Simulation summary

* TiSi$_2$ (Fddd), Al randomly substituted for Si, 11.9 defects per 100 lattice sites, i.e. 18% of the Si sublattice: GGA-PBEsol typical nearest-neighbor distance d(Al–Al) 2.83 angstrom, typical distance d(Al–Ti) to the closest Ti atom 2.61 angstrom, typical distance d(Al–Si) to the closest Si atom 2.57 angstrom, typical nearest-neighbor distance d(Ti–Ti) 3.13 angstrom, typical distance d(Ti–Si) to the closest Si atom 2.53 angstrom, typical nearest-neighbor distance d(Si–Si) 2.53 angstrom